Calculated properties

We ran HSE on GeI4Pb (space group C2/m) and found that its electron effective mass is 0.33 m_e.
When neutral H at an interstitial site in Al6As3GaP4 (space group R3m) (42-atom supercell, elemental reference states) is calculated with HSE (remark: doubtful: it includes the strain energy of another functional's geometry), the formation energy is 1.95 eV.
When CaF2-type cobalt disilicide is calculated with PBEsol+DMFT, the calculated band gap is 0.00 eV.
We ran GGA-PBEsol on AgAl2Au2Mg (space group P-3m1) and found that its volume is 16.5 Å³/atom.
We ran TASK on a neutral Mn-on-Hf antisite in F6HfMn (space group Fm-3m) (32-atom simulation cell) and found that its calculated gap between filled and empty levels is 0.320 eV.
When Al3As8Ga4In (space group Pm) is calculated with TASK, the calculated widest gap near the Fermi level is 1.699 eV and the calculated gap between filled and empty levels is 1.699 eV.
When a (010)-oriented surface of AsMgPSi (space group Cc) (4.1 Å slab) is calculated with SevenNet-l3i5 (machine-learned potential), the surface energy is 0.57 J/m2.
When copper trifluoride (space group C2/m) is calculated with HSE06+D3, the lattice constant a is 5.023 Å, the lattice constant b is 8.690 Å, the lattice constant c is 4.858 Å, the density is 4.014 g/cm³, the mean distance to the nearest neighbour is 1.895 Å and the β of the conventional cell is 109.9 °.
When a neutral In-on-P antisite (site 2 of 3) in In2PSb (space group P3m1) (36-atom simulation cell) is calculated with r²SCAN, the mean outward shift of the defect site's first shell of neighbours is 0.156 Å and the largest shift of a host atom is 0.169 Å.
When a (001)-oriented surface of AgCl2Cs (space group P4/nmm) (9.7 Å slab) is calculated with HSEsol (remark: doubtful: it includes the strain energy of another functional's geometry), the surface energy is 0.09 J/m2.
When a (010)-oriented surface of Bi3InS6 (space group P2_1/m) (6.0 Å slab) is calculated with HSEsol, the calculated band gap is 1.97 eV.
We ran PBEsol+D3 on a (100)-oriented surface of As3In4P (space group Pmn2_1) (6.4 Å slab) and found that its ionization potential is 5.03 eV.
When a sheet of ScI3 (space group R-3) (2 layers) is calculated with HISS, the calculated band gap is 3.70 eV.
When a H substitutional on O in OZr3 (space group R-3c) (sublattice concentration 1/8) is calculated with r²SCAN, the density of states within about 0.4 eV of the Fermi level is 0.566 states/eV per atom.
When a (100)-oriented surface of Ag4AuPd (space group C2/m) (8.5 Å slab) is calculated with GGA-PBEsol, the work function is 4.27 eV.
When a Si substitutional on P in trigonal bismuth orthophosphate (sublattice concentration 1/6) is calculated with HSE (remark: doubtful: it includes the strain energy of another functional's geometry), the substitution energy is 2.02 eV.
When a free-standing 2D crystal of ClSbSe (space group C2/m) (1-layer slab) is calculated with PBEsol+D3(BJ), the ionization potential is 6.10 eV.
We ran r²SCAN+SOC on a Hg substitutional on In (4-fold site) in In3La2MgZn4 (space group C222) (sublattice concentration 1/9) and found that its density of states within about 0.4 eV of the Fermi level is 0.395 states/eV per atom.
When Al4Ca2Ga3In (space group P-4m2) is calculated with GGA-PBEsol, the density of states within about 0.4 eV of the Fermi level is 0.301 states/eV per atom.
When a (010)-oriented slab of Ag2AlF5 (about 14 Å thick, orientation given in the ordered crystal's axes, with chlorine in place of the outermost fluorine) is calculated with HSEsol, the calculated band gap is 2.60 eV.
We ran HISS on a (10-10)-oriented surface of Al3Mg3RhSi2 (space group P-62m) (11.6 Å slab) (remark: doubtful: it includes the strain energy of another functional's geometry) and found that its surface energy is 1.01 J/m2.
When N substituting for O (site 1 of 3) in B-V2O5 (space group C2/c) (10% N) is calculated with rMGGAC, the net spin moment of the cell is 1 μB and the largest spin moment on one atom is 0.666 μB.
When Fe substituting for Rh in Mg2RhCoSb2 (space group C2/c) (1 in 4) is calculated with GGA-PBEsol, the density of states within about 0.4 eV of the Fermi level is 0.620 states/eV per atom, the spin polarisation near the Fermi level is -1.49 %, the net spin moment of the cell is 4.436 μB and the largest spin moment on one atom is 1.705 μB.
We ran HSE on the (110) surface of NiCu3 (space group P4/mmm) (3.5 Å film) (remark: doubtful) and found that its work function is 4.60 eV.